amorphous HfO2 with 6.7 OH per nm², MoO2Cl2 adsorbed on a full inhibitor layer of 3-hexyne (bound by hexyne + H* → C6H11*; 2.5 per nm²), less one molecule per cell,, 1.19 nm² cell by transition-state theory on HSE06-D3(BJ)//r2SCAN+rVV10 (remark: not checked against measurements; one patch of a glass that a learned potential made; with estimated vibrations) → Arrhenius activation energy for molecular desorption (400 °C) 0.97 eV, log10(k_des/s⁻¹) for molecular desorption at 250 °C 8.5, log10(k_des/s⁻¹) for molecular desorption at 400 °C 10.6, log10(k_des/s⁻¹) for molecular desorption at 550 °C 11.9